Computed values

Q: What does r2SCAN ΔSCF on r2SCAN+rVV10 geometries give for a Br atom (bonded to Ti, and to Si and Co of the surface; one of 2 alike) of intact adsorbed TiBr4 on clean CoSi2(111) with the surface stacking sequence Si/Co/Si (0.91 nm⁻² coverage) (remark: its lab check passed, but had no case like this; partly dissociated, with a bond stretched by over 18%; at best metastable, as a reacted form is lower)?
A: The Br 3d5/2 BE (vs. EF, one-point calibration to experiment) is 69.16 eV.

Q: What does r2SCAN ΔSCF on r2SCAN+rVV10 geometries give for a Br atom (in Br3Si; bonded to Si) of reacted SiBr4 (split into Br3Si (on Ti) and Br (on Ti)) on pristine TiN(100) (0.86 nm⁻² coverage) (remark: its lab check passed, but had no case like this; other products may be lower; a charge-transfer final state, so the main line may lie higher)?
A: The Br 3d5/2 BE (vs. EF, one-point calibration to experiment) is 69.83 eV.

Task: estimate the HSE06 ΔSCF on r2SCAN+rVV10 geometries result for a Br atom (bonded to Ti, and to Al of the surface; Br-Ti 2.63 Å, Br-surface Al 2.41 Å) of intact adsorbed TiBr4 on Al2O3(0001) (α phase, clean surface) (0.73 nm⁻² coverage) (remark: its lab check passed, but had no case like this; partly dissociated, with a bond stretched by over 18%).
Answer: Br 3d5/2 binding energy (referenced to the vacuum level of the adsorbate-free surface, calibrated to one measured line) 74.97 eV

Q: What does r2SCAN ΔSCF on r2SCAN+rVV10 geometries give for a Br atom (bonded to Hf, and to Zr of the surface; accepting an H bond from O; one of 2 alike) of intact adsorbed HfBr4 on hydroxylated monoclinic ZrO2(-111), with 4.5 bridging OH per nm² (coverage 0.75 per nm²) (remark: its lab check passed, but had no case like this; a bond of the surface opens)?
A: The Br 3d5/2 binding energy (referenced to the vacuum level of the adsorbate-free surface, calibrated to one measured line) is 73.72 eV.